DFT results

Formula	Symmetry	Case	Method	Result
Cd3SeTe2	P3m1, #156	neutral Te-site vacancy (site 2 of 4), 36-atom simulation cell	PBEsol	calculated largest Eg near the Fermi energy 0.324 eV; calculated energy gap between occupied and unoccupied states 0.324 eV
SrCa2F6(100) surface	I4/mmm, #139	slab thickness = 3.9 Å	PBEsol	average nearest-neighbor distance ⟨dNN⟩ 2.256 angstrom; slab thickness between the outermost nuclei 2.096 angstrom; shortest interatomic contact 2.200 angstrom
HfSSe	P3m1	sheet, 1 layer	PBE	IP 5.73 eV
ordered PtGe0.5Si0.5	Pmn2_1, #31	-	WC	density of states N(E) averaged over approximately EF ± 0.4 eV 0.262 states/eV per atom